First-principles data

[r²SCAN+rVV10] Bi3TeS2 (P-3m1) (remark: without LO-TO splitting): highest zone-center phonon frequency = 239 cm-1